First-principles data

crystal; case; functional; remark; E_seg at the most stable segregation site, relative to a substitutional site in bulk CuAl2 (negative if bound) [eV]
P_Cu at the metastable Σ5 (310)[001] STGB in θ-CuAl2; one segregated atom for every 0.91 nm² of boundary; RPBE; "not checked against measurements; the solute relaxes over 1 Å off that site"; -0.63